First-principles data

Formula	Case	Functional	Remark	Result
H interstitial in amorphous In-Ga-Zn-O (In:Ga:Zn = 5:1:6)	EF = E_CBM, μ = ½E(H2)	DD-PBE0	a learned potential made the glass; not checked against measurements	standard deviation over sites of the formation energy (charge +1) 0.18 eV; standard deviation over sites of the formation energy (charge -1, counting only the hydride at -1) 0.29 eV
hydrogen interstitial (H_i) in amorphous InGaZnO4	EF = E_CBM, μ = ½E(H2)	r2SCAN	a learned potential made the glass; not checked against measurements	standard deviation over sites of the formation energy (charge +1) 0.23 eV; standard deviation over sites of the formation energy (charge -1, counting only the hydride at -1) 0.29 eV
interstitial F in amorphous In-Ga oxide (In:Ga = 2:1)	Fermi level at the conduction band minimum, against ½F2	HSE06	a learned potential made the glass; not checked against measurements	standard deviation over sites of the formation energy (charge -1) 0.33 eV
O interstitial in amorphous In-Ga-Zn-O (In:Ga:Zn = 1:4:1)	EF = E_CBM, μ = ½E(O2)	HSE06 (relaxed in HSE06)	a learned potential made the glass; not checked against measurements, and a related check on crystals missed	standard deviation over sites of the formation energy (charge 0) 0.31 eV; standard deviation over sites of the formation energy (charge -1) 0.35 eV; standard deviation over sites of the formation energy (charge -2) 0.45 eV
N-for-O substitution in amorphous In-Zn oxide with 5 In to every 1 Zn	EF at the CBM, chemical potentials referenced to ½N2 and ½O2	HISS	a learned potential made the glass; not checked against measurements, and a related check on crystals missed	standard deviation over sites of the formation energy (charge +1) 0.46 eV; standard deviation over sites of the formation energy (charge -1) 0.31 eV
one Cl atom replacing one O atom in amorphous In-Ga-Zn oxide (In:Ga:Zn atomic ratio 1:1:2)	EF at the CBM, chemical potentials referenced to ½Cl2 and ½O2	DD-PBE0	a learned potential made the glass; not checked against measurements; some of its traps are shallow in r2SCAN, and may ionise in a larger cell	standard deviation over sites of the formation energy (charge -1) 1.23 eV
Cl-for-O substitution in amorphous In-Zn oxide with 1 In to every 3 Zn	EF at the CBM, chemical potentials referenced to ½Cl2 and ½O2	DD-PBE0	a learned potential made the glass; not checked against measurements; some sites trap no further electrons	standard deviation over sites of the formation energy (charge +1) 0.47 eV
interstitial H in amorphous In-Ga oxide (In:Ga = 1:2)	Fermi level at the conduction band minimum, against ½H2	HSE06	a learned potential made the glass; not checked against measurements	standard deviation over sites of the formation energy (charge +1) 0.28 eV; standard deviation over sites of the formation energy (charge -1, counting only the hydride at -1) 0.29 eV
F on O's site in amorphous In-Zn oxide (In:Zn = 1:1)	Fermi level at the conduction band minimum, against ½F2 and ½O2	HISS	a learned potential made the glass; not checked against measurements; the sites that gave a value needn't be typical; some sites trap no further electrons; some of its traps are shallow in r2SCAN, and may ionise in a larger cell	standard deviation over sites of the formation energy (charge -1) 1.17 eV
F-for-O substitution in amorphous In-Zn oxide with 1 In to every 5 Zn	EF at the CBM, chemical potentials referenced to ½F2 and ½O2	r2SCAN	a learned potential made the glass; not checked against measurements	standard deviation over sites of the formation energy (charge +1) 0.33 eV
one Cl atom replacing one O atom in amorphous In-Ga-Zn oxide (In:Ga:Zn atomic ratio 1:3:2)	EF at the CBM, chemical potentials referenced to ½Cl2 and ½O2	DD-PBE0	a learned potential made the glass; not checked against measurements	standard deviation over sites of the formation energy (charge +1) 0.30 eV
Cl interstitial in amorphous In-Ga-Zn-O (In:Ga:Zn = 3:2:1)	EF = E_CBM, μ = ½E(Cl2)	HSE06	a learned potential made the glass; not checked against measurements	standard deviation over sites of the formation energy (charge -1) 0.45 eV
O vacancy occupied by a single H atom in amorphous In-Ga-Zn-O (In:Ga:Zn = 2:1:2)	EF at the CBM, chemical potentials referenced to ½O2 and ½H2	HISS	a learned potential made the glass; not checked against measurements; some of its traps are shallow in r2SCAN, and may ionise in a larger cell	standard deviation over sites of the formation energy (charge -1) 0.53 eV
fluorine interstitial (F_i) in amorphous In-Ga oxide with In:Ga = 3:1	EF = E_CBM, μ = ½E(F2)	HSE06	a learned potential made the glass; not checked against measurements	standard deviation over sites of the formation energy (charge -1) 0.22 eV
one Cl atom replacing one O atom in amorphous In-Ga-Zn oxide (In:Ga:Zn atomic ratio 4:2:3)	EF at the CBM, chemical potentials referenced to ½Cl2 and ½O2	r2SCAN	a learned potential made the glass; not checked against measurements; some of its traps are shallow in r2SCAN, and may ionise in a larger cell	standard deviation over sites of the formation energy (charge -1) 0.70 eV
H interstitial in amorphous In-Ga-Zn-O (In:Ga:Zn = 1:2:1)	EF = E_CBM, μ = ½E(H2)	HISS	a learned potential made the glass; not checked against measurements; some of its traps are shallow in r2SCAN, and may ionise in a larger cell	standard deviation over sites of the formation energy (charge -1) 0.40 eV